First-principles data

## orthorhombic hafnium(IV) oxide (Pca2_1, No. 29), Hf-site Zr complexed with Hf-site Ti, charge +1, spin 1/2, about C1 symmetry, nucleus: Zr with 7 O at 2.01 to 2.51 Å, part of the defect, 4.68 Å from the atom with the most spin
r2SCAN on HSE06 geometries results
remark: a lower, rearranged state exists; the electron may be partly the host's own
net spin on the atom (in its Voronoi cell): 0.000 electrons

## tetragonal hafnium(IV) silicate (I4_1/amd, No. 141), Hf-site Co, charge 0, spin 5/2, about Cs symmetry, nucleus: O with 1 Si at 1.63 Å, 1 Co at 1.98 Å and 1 Hf at 2.23 Å, 1.98 Å from the atom with the most spin
r2SCAN on HSE06 geometries results
net spin on the atom (in its Voronoi cell): 0.137 electrons

## monoclinic ZrO2 (P21/c), Cr on Zr's site, charge -1, spin 3/2, about C1 symmetry, nucleus: Zr with 7 O at 2.05 to 2.27 Å, 3.12 Å from the atom with the most spin
PBEsol on HSE06 geometries results
net spin on the atom (in its Voronoi cell): 0.004 electrons

## alpha-quartz SiO2 (P3221), Mg on Si's site next to interstitial Na, charge 0, spin 1/2, about C1 symmetry, nucleus: Mg with 4 O at 1.82 to 1.97 Å, part of the defect, 1.97 Å from the atom with the most spin
DD-PBE0 on HSE06 geometries results
net spin on the atom (in its Voronoi cell): -0.011 electrons

## zinc-blende GaAs (F-43m), O on As's site next to Se on As's site, charge +1, spin 1/2, about Cs symmetry, nucleus: As with 4 Ga at 2.43 to 2.46 Å, 6.32 Å from the atom with the most spin
DFT-HSE06 results
remark: this charge is never the stable one
net spin on the atom (in its Voronoi cell): 0.013 electrons
net s spin on the atom (in its PAW sphere): 0.001 electrons
net p spin on the atom (in its PAW sphere): 0.007 electrons

## alpha-gallium mononitride, Ga-site Mn complexed with Ga-site Li, charge -2, spin 2, about Cs symmetry, nucleus: Mn with 4 N at 1.85 to 2.04 Å, part of the defect and with the most spin
DD-PBE0 on HSE06 geometries results
net spin on the atom (in its Voronoi cell): 3.807 electrons

## diamond cubic elemental silicon (Fd-3m, No. 227), substitutional Te atom complexed with a substitutional Te atom, charge +1, spin 1/2, about C3v symmetry, nucleus: Si with 3 Si at 2.33 to 2.35 Å and 1 Te at 2.57 Å, 4.88 Å from the atom with the most spin, mean of 3 alike
DD-PBE0 on HSE06 geometries results
remark: probably depends on the cell's size
net spin on the atom (in its Voronoi cell): 0.011 electrons

## 4H-carborundum (P6_3mc, No. 186), F interstitial defect complexed with Si-site vanadium, 4H polytype, charge -1, spin 1/2, on the hexagonal site of Si, about Cs symmetry, nucleus: Si with 4 C at 1.85 to 1.90 Å, 3.1 Å from the atom with the most spin, mean of 2 alike
PBEsol on HSE06 geometries results
remark: a mean over unlike nuclei or directions
net spin on the atom (in its Voronoi cell): 0.011 electrons

## HfZrO4 (Pc), Ga on Hf's site next to a vacancy of O, polar orthorhombic phase, Hf and Zr in alternate (001) planes, charge -2, spin 1/2, on the O site with 2 Hf and 1 Zr at a mean 2.11 Å, about C1 symmetry, nucleus: Zr with 7 O at 2.04 to 2.25 Å, 3.52 Å from the atom with the most spin
DFT-HSE06 results
net spin on the atom (in its Voronoi cell): 0.011 electrons
net s spin on the atom (in its PAW sphere): 0.002 electrons
net d spin on the atom (in its PAW sphere): 0.009 electrons

## alpha-aluminum(III) oxide (R-3c, No. 167), Al-site Zr complexed with Al-site Si, charge +1, spin 1/2, about C1 symmetry, nucleus: Zr with 6 O at 1.99 to 2.19 Å, part of the defect and with the most spin
DFT-HSE06 results
remark: this charge is never the stable one
net spin on the atom (in its Voronoi cell): 0.686 electrons
net s spin on the atom (in its PAW sphere): 0.056 electrons
net p spin on the atom (in its PAW sphere): -0.002 electrons
net d spin on the atom (in its PAW sphere): 0.545 electrons
net f spin on the atom (in its PAW sphere): 0.001 electrons

## zinc-blende gallium monophosphide (F-43m, No. 216), P monovacancy complexed with Ga-site Mg, charge +1, spin 1/2, about C3v symmetry, nucleus: Ga with 4 P at 2.36 to 2.39 Å, 3.66 Å from the atom with the most spin, mean of 6 alike
r2SCAN on HSE06 geometries results
remark: this charge is never the stable one
net spin on the atom (in its Voronoi cell): 0.007 electrons

## cubic indium monophosphide (F-43m, No. 216), P-site Ga, charge +3, spin 1/2, about Cs symmetry, nucleus: P with 4 In at 2.51 to 2.58 Å, 4.52 Å from the atom with the most spin, mean of 2 alike
DD-PBE0 on HSE06 geometries results
remark: this charge is never the stable one
net spin on the atom (in its Voronoi cell): 0.045 electrons

## germanium-I, substitutional Ru atom, at the measured lattice, charge -1, spin 1/2, about C3v symmetry, nucleus: Ge with 4 Ge at 2.45 Å, 6.23 Å from the atom with the most spin, mean of 3 alike
PBEsol on HSE06 geometries results
remark: sensitive to the k-mesh
net spin on the atom (in its Voronoi cell): 0.020 electrons

## zinc-blende SiGe (F-43m), Ag on Si's site, an ordered alloy, charge -2, spin 1/2, about C1 symmetry, nucleus: Si with 4 Ge at 2.40 to 2.41 Å, 6.01 Å from the atom with the most spin
DFT-HSE06 results
net spin on the atom (in its Voronoi cell): 0.039 electrons
net s spin on the atom (in its PAW sphere): 0.003 electrons
net p spin on the atom (in its PAW sphere): 0.011 electrons
net d spin on the atom (in its PAW sphere): 0.002 electrons

## 2H-aluminium nitride, Al-site Hf complexed with Al-site Be, charge -1, spin 1/2, about C1 symmetry, nucleus: Hf with 5 N at 2.00 to 2.74 Å, part of the defect and with the most spin
PBEsol on HSE06 geometries results
net spin on the atom (in its Voronoi cell): 0.317 electrons

## anatase TiO2 (I41/amd), N on O's site next to Y on Ti's site, charge +1, spin 1/2, about Cs symmetry, nucleus: Y with 5 O at 2.12 to 2.26 Å and 1 N at 2.42 Å, part of the defect, 2.42 Å from the atom with the most spin
DD-PBE0 on HSE06 geometries results
net spin on the atom (in its Voronoi cell): 0.005 electrons

## rutile tin(IV) oxide (P4_2/mnm, No. 136), Sn-site Zn complexed with Sn-site Ta, charge +1, spin 1, about C1 symmetry, nucleus: Sn with 6 O at 2.02 to 2.21 Å, 3.69 Å from the atom with the most spin
DD-PBE0 on HSE06 geometries results
net spin on the atom (in its Voronoi cell): -0.007 electrons

## hexagonal lanthanum sesquioxide, La monovacancy complexed with La-site Hf, charge +1, spin 1/2, about C1 symmetry, nucleus: O with 1 O at 1.33 Å and 5 La at 2.75 to 2.95 Å, 1.33 Å from the atom with the most spin
r2SCAN on HSE06 geometries results
remark: a lower, rearranged state exists
net spin on the atom (in its Voronoi cell): 0.374 electrons